LAK on r2SCAN geometries run on amorphous InGaZnO4 quenched at 3 K/ps, O atom (bonded to 3 In; 1.70 Å from the defect) at interstitial H (charge +1; as a hydroxyl; nearest metals Ga at 2.3 Å, In at 2.5 Å, In at 2.8 Å, In at 3.1 Å and Zn at 3.2 Å) (remark: such values missed their lab check; a learned potential made the glass) finished: nuclear quadrupole coupling constant C_Q of ¹⁷O = -3.89 MHz